First-principles data

We ran r2SCAN+rVV10 on Y2HgS4 (space group Fd-3m) and found that its volume is 25.2 Å³/atom.